Task: estimate the HSE06-D3(BJ)//r2SCAN+rVV10 result for the reaction O-SiH2(NHtBu)* + NH3 → O-SiH(NH2)(NHtBu)* + H2 (co-reactant's ligand exchange; following O-H* + SiH2(NHtBu)2 → O-SiH2(NHtBu)* + tBuNH2; the grafted Si is bonded to one O of the surface) on low-cristobalite SiO2(101) carrying 4.9 single (Q³) SiOH groups per 100 Å² (1.63 nm² surface cell) (remark: r2SCAN+rVV10 missed its lab check on barriers; a higher saddle may lie on the way).
Answer: activation barrier (from the adsorbed state) 1.57 eV and transition-state energy (relative to the separated reactants) 0.88 eV